Computed values

HSEsol predicts that AlGaZn3 (space group P63mc, #186) has a calculated band gap of 0.00 eV. HISS+SOC predicts that Sc2GeO4 (space group R-3m) has a calculated band gap of 0.00 eV. rev-vdW-DF2 gives CaZnSi3 (space group I4mm) a calculated band gap of 0.00 eV. N12 predicts that PbSrP (space group P4/nmm, #129) (at 4.5 GPa) has a calculated band gap of 0.00 eV.